DFT results

Compound & Symmetry & Theory & Peak power factor with holes [μW/(cm K²)] \\
\hline
ordered CuAlTe$_{1.5}$S$_{0.5}$ & C2, No. 5 & a model fitted to full electron-phonon transport (PBEsol, on bands fitted to HSE06's, with spin-orbit coupling) & 13 \\
zinc-blende beryllium polonide & F-43m, No. 216 & a model fitted to full electron-phonon transport (PBEsol, on bands fitted to HSE06's, with spin-orbit coupling) & 30 \\